First-principles data

With r²SCAN+rVV10 + transition-state theory with a kT/h prefactor, we obtain for a regular Si-Si bond site in the near-interface region of SiO₂ on (001)-oriented Si₀.₇₅Ge₀.₂₅ pseudomorphically strained to Si (1.6 Å into the Si0.75Ge0.25 from interface 1, total charge 0, reaction: Si-Si + H2S → Si-SH + H-Si) (remark: one path at one site in one model; an end point may not be fully relaxed; more than one step, with one saddle converged; the products have a lower arrangement; not checked against measurements) a base-10 logarithm of the reverse rate constant (s⁻¹) including zero-point energy at 125 °C of 0.7 and a base-10 logarithm of the reverse rate constant (s⁻¹) including zero-point energy at 400 °C of 5.9.

Calculations on a surface Ta atom (bonded to H and 5 N; 0.6 Å below the adsorbate-free surface's top heavy atom) beside intact adsorbed SiH(NMe2)3 on distorted, bare (100) slab of cubic TaN (areal coverage of 0.65 per square nanometer) with r²SCAN on r²SCAN+rVV10 geometries (remark: the thin slab distorts; the surface is metastable, as it has a lower form) yield a Bader charge on Ta in the ground state of 1.67 e and a QTAIM charge of Ta in the presence of the core hole, including the hole's charge of 1.18 e.

Calculations on the gas-phase dissociation WCl5(OtBu)⁻ → WCl4(OtBu) + Cl⁻ with ωB97M-V//ωB97X-D3(BJ) (remark: not checked against measurements; far from the other functionals) yield a D(0 K) of 2.40 eV.

Calculations on monoclinic zirconia (ZrO₂) (P2₁/c, No. 14) (baddeleyite lattice, a < b < c, β = 99°, stretched along [100], other σ_ij = 0) with r²SCAN yield a lateral strain ε_lat parallel to [010] at 11.2% axial extension of -3.0 %, a lateral strain ε_lat parallel to [010] at 11.9% axial extension of -3.1 % and a lateral strain ε_lat parallel to [010] at 12.2% axial extension of -3.1 %.

Calculations on gaseous Co(C2H5)Cl2I with r²SCAN-D4//ωB97X-D3(BJ) (remark: spin-contaminated; a ground state's spin is unsure) yield an energy of the quartet relative to the doublet of -47.5 kJ/mol.

With PBEsol, we obtain for intergranular diffusion of carbon along the Σ3(111)[11̄0] symmetrical tilt boundary of bcc tungsten (remark: the same calculation in r2SCAN missed its lab check) an energy of substitutional C above the most favourable C configuration there of 1.92 eV and an interstitial carbon energy relative to the most stable carbon state there of 0.00 eV.

With r²SCAN+rVV10, we obtain for diamond(100)-(2×1), with one H on each dimer atom, after replacing 4.0 H per nm² by F (1.01 nm² supercell) (remark: this method missed its lab check on level shifts) a HOMO level of the slab's upper half relative to vacuum of -5.58 eV and an E_CBM − E_vac for the slab's top half of -0.43 eV.

With rev-vdW-DF2, we obtain for the reaction TiF4* + Al* → TiF3* + AlF* on Al-terminated Al3Ti(110) precovered with 17.1 Al per nm² (1.4 nm² cell) (remark: a structure isn't fully relaxed; the surface itself rearranges; the barrier may be too low, as DFT didn't follow the whole path; DFT didn't follow the whole path) a breaking Ti-F bond distance at the TS of 1.95 angstrom, a d(F–Al) at the transition state for the incipient bond of 3.69 angstrom, a rigid-slab imaginary frequency at the first-order saddle point, given as a positive number of 28 1/cm, a net charge on the adsorbate at the saddle point (Bader partitioning) of -0.93 e and a zero-point energy correction to the forward activation energy of -0.01 eV.

Calculations on F_O-Ti_Hf in monoclinic hafnium oxide (P2₁/c, No. 14) (charge 0, spin 1/2, on the O site with 3 Hf at a mean 2.08 Å, about C1 symmetry, nucleus: Ti with 6 O at 2.00 to 2.32 Å and 1 F at 2.21 Å, part of the defect and with the most spin) with r²SCAN on HSE06 geometries yield a spin density integrated over the atom's Voronoi cell of 0.898 electrons.

With PBEsol, we obtain for the band of the rock of CH2 bonded to C and Si (mixed with the rock of CH3 bonded to C; one mode per cell) at the reacting site after the step N-H* + Si(nPr)Cl3 → N-Si(nPr)Cl2* + HCl on β-Si₃N₄(0001) with 6.0 NH₂/nm² and 6.0 NH/nm² (1.5 nm² surface cell) (remark: such values missed their lab check in r2SCAN+rVV10; the product may have lower forms) a harmonic wavenumber of 788 1/cm.

Calculations on C_N-Si_Al in wurtzite aluminum nitride (P6₃mc, No. 186) (charge +1, spin 1/2, about Cs symmetry, nucleus: N with 4 Al at 1.87 to 1.93 Å, 3.07 Å from the atom with the most spin) with r²SCAN on HSE06 geometries (remark: in a test radical the isotropic part was over 25% off the all-electron value) yield a ¹⁴N Fermi contact hyperfine constant of 8.20 MHz and a ¹⁴N dipolar HFCC A_dip (A∥ = A_iso + 2A_dip) of 3.81 MHz.

With ωB97X-D3(BJ), we obtain for the transition state of the gas-phase abstraction Ru(cod)(CO)3 + H → Ru(cyclo[CH2CH2CHCHCH2CHCHCH])(CO)3 + H2 (doublet path; cod: 1,5-cyclooctadiene) a r_C–H (breaking bond) of 1.27 angstrom, a Mayer bond order of the breaking C–H bond of 0.58, a d(H–H) of the forming bond of 1.04 angstrom and a Mayer bond order for the newly forming hydrogen–hydrogen bond of 0.39.